We ran GGA-PBEsol on neutral V_{La} in LaAl2Ge2 (P-3m1) (in-plane strain: -1.5% biaxial, plane: (0001), cell size: 45 atoms, μi = μi(pure element)) and found that its formation energy E_f is 2.9 eV.
When neutral As_{P} (site 2 of 5) in Ga6P5As (P3m1) (pure-element reservoirs, 36-atom supercell) is calculated with MACE-MPA-0 (machine-learned potential), the formation energy E_f is 0.1 eV.
When neutral V_{Ga} in InGaAsSb (R3m) (pure-element reservoirs, 28-atom supercell) is calculated with GGA-PBE, the formation energy E_f is 2.4 eV.
When neutral Mo_{W} in WMoTe4 (P-6m2) (in-plane strain: -1.5% biaxial, plane: (0001), cell size: 24 atoms, μi = μi(pure element)) is calculated with rev-vdW-DF2, the formation energy E_f is -0.6 eV.